DFT results

We ran a mean-field microkinetic model on rev-vdW-DF2 (worse than guessing on published processes) on CoSi2-on-CoSi2(111) thermal ALD (Si-terminated starting surface, CoCl2 pulse then SiH3Cl pulse) (doses: 10 Pa for 2 s then 100 Pa for 10 s, with 5 s purges) (remark: this model missed its lab check; growth from the precursor alone may be false; some by-products' volatility is assumed; saturation is unsure, as dense layers rebuild the surface; no growth of CoSi2; that may be false, as this functional puts deposition too far uphill; not yet steady; growth may be false, as a reactant would probably just condense) and found that its net Co growth per cycle (100 °C) is 0.082 atoms/nm² and its net Si growth per cycle (100 °C) is 0.026 atoms/nm².
We ran a mean-field microkinetic model on rev-vdW-DF2 (worse than guessing on published processes) on the CoSi film grown by thermal ALD from sequential Co(CO)3(NO) and SiH3CH3 exposures, in that order, on Co/Si-terminated CoSi(100) (doses: 10 Pa for 2 s then 100 Pa for 10 s, with 5 s purges) (remark: this model missed its lab check; growth from the precursor alone may be false; the model has no sink for the precursor's carbon, so any that stays limits growth; saturation is unsure, as dense layers rebuild the surface; self-limited growth, off the film's composition, with solid C favoured; the amount may depend on the film's assumed reach; growth that counts as self-limited may still rise with the dose) and found that its net Co growth per cycle (400 °C) is 28 atoms/nm² and its net Si growth per cycle (400 °C) is 56 atoms/nm².